Formula	Symmetry	System	Theory	Remark	Result
interstitial Ga near the interface of amorphous SiO2 on amorphous InGaZnO4 (model 2)	-	2.3 Å into the amorphous SiO2 from interface 2, bonded to 5 O at charge +3, bonded to 1 O at charge +1	HSE06	one site in one model; its depth differs with its charge; this method missed its lab check	Fermi-contact term A_iso for Ga-69, atom of highest spin density, q = +2 6110.4 MHz
rock-salt magnesia	-	N–Al defect pair (N(O)–Al(Mg)), charge +1, spin 1/2, about C2v symmetry, nucleus: Al with 5 O at 1.95 to 1.99 Å and 1 N at 1.98 Å, part of the defect, 1.98 Å from the atom with the most spin	HSE06	the isotropic part lacks core polarization	aluminum-27 A-tensor principal value closest to zero -24.7 MHz; intermediate-magnitude principal value of the ²⁷Al hyperfine tensor -26.5 MHz; largest-magnitude principal value of the ²⁷Al hyperfine tensor -26.7 MHz
initially bare Rh(111), after adsorbing 12.1 O per nm²	-	reaction H2O(g) → O(surface) + H2(g), 0.75 nm² cell	rev-vdW-DF2//r2SCAN+rVV10	r2SCAN+rVV10 missed its lab check; a rebuilt layer, which a real surface needn't reach; r2SCAN+rVV10's magnetism here may be an artefact	coverage-averaged reaction energy, 0 → this coverage 0.79 eV
AbA BcB-stacked Janus bilayer WSSe (Se-W-S/S-W-Se)	-	4 GPa out-of-plane compression, bottom-to-top site notation, anions capitalized	rev-vdW-DF2	not checked against measurements	VBM relative to the vacuum level above -4.535 eV; CBM vs. vacuum (top surface) -3.711 eV
CH3 adsorbed on the silicon-terminated (112) face of tetragonal WSi2 already covered with 6.4 bromine atoms per square nanometer	-	simulation cell of 1.24 nm² in the surface plane	rev-vdW-DF2	the surface itself rearranges; the layer rearranges into a higher form than its reference, and a lower one may exist; the layer has a lower arrangement that the search missed	q_Bader(ads) -0.61 e; adsorption-induced work function change -0.30 eV; largest harmonic frequency of the adsorbed species 3040 cm⁻¹
HfO2	Pca21	C on O's site, charge +1, at a 4-fold site of O, C1 symmetry, local vibrational mode: the only one, mainly a stretch of O-C	PBEsol at r2SCAN's lattice	its lab check passed, but had no case like this	harmonic vibrational frequency 941 cm⁻¹
gallium zinc oxide (amorphous, 1 Ga per 1 Zn)	-	Ga atom (bonded to 4 O; 3.09 Å from the defect) at an O vacancy (charge 0; the missing O was bonded to 1 Ga and 2 Zn; nearest metals Zn at 1.4 Å, Ga at 1.7 Å, Zn at 1.9 Å, Ga at 3.1 Å and Ga at 3.4 Å)	r²SCAN	not checked against measurements; a learned potential made the glass; with the core hole its sign may differ	initial-state gallium 1s core-electron binding energy minus its mean value in the film without defects 0.09 eV; initial-state chemical shift of the Ga 1s XPS binding energy from the same atom's defect-free value -0.35 eV
amorphous In-Ga-Zn oxide (In:Ga:Zn = 1:1:2)	-	Zn atom (bonded to 4 O; 3.48 Å from the defect) at an O vacancy with one H 3.7 Å away (charge -1; as H on metal; the missing O was bonded to 2 Ga and 1 Zn; the metals nearest to the vacant site are Zn at 1.4 Å, In at 1.9 Å, Zn at 2.3 Å, Ga at 3.0 Å and Zn at 3.3 Å)	HSE06 on r2SCAN geometries	such values missed their lab check; a learned potential made the glass; metals trap two of the electrons, and in HSE06 such forms are almost never as stable as charge +1	QCC C_Q for Zn-67 -16.2 MHz